Crystal; Symmetry; Method; Remark; Result
BaCuZn; P6̄m2; r2SCAN meta-GGA; -; calculated E_gap 0.00 eV
Fe4Al3Si; P4/mmm; DFT (PBEsol); without LO-TO splitting; highest optical phonon frequency at Γ 377 cm^-1
ordered Ba₀.₇₅Ca₀.₂₅; P6̄m2; HISS; without LO-TO splitting; highest optical phonon frequency at Γ 106 cm^-1
B₂NP; I4̄2d; PET-MAD-S 1.6 (machine-learned potential); -; compression modulus 238 GPa